With HSE06 on r²SCAN geometries, we obtain for an O atom (bonded to 4 Zn; 3.41 Å from the defect) at an O vacancy (charge 0; the missing O was bonded to 2 Ga and 1 Zn; nearest metals In at 2.1 Å, Zn at 2.1 Å, Ga at 2.2 Å, Ga at 2.9 Å and In at 3.2 Å) in InGaZnO4 in the amorphous phase (remark: such values missed their lab check; a learned potential made the glass) a ¹⁷O quadrupolar coupling constant C_Q of 1.83 MHz.